Simulation summary

With r2SCAN with half a core hole, we obtain for an O atom (neighbours Ga at 1.93 Å (which has 5 O), Zn at 2.04 Å (4 O), In at 2.19 Å (6 O), In at 2.22 Å (6 O)) in amorphous InGaZnO4 (cooled at 270 K/ps) (defect-free, quenched sample 4, 1 eV broadening, energy scale calibrated to ZnO's measured peak) (remark: such values missed their lab check; a learned potential made the glass) a leading-edge position of the O K-edge XAS at σ_abs = 0.25 Mb of 532.08 eV, an O K-edge XAS intensity-weighted average energy (IWAE, 528–548 eV) of 538.68 eV, a X-ray absorption peak energy E_p (O K edge, 1st of 2 peaks) of 534.3 eV and an O K-edge photoabsorption peak location (no. 2 of 2) of 539.7 eV.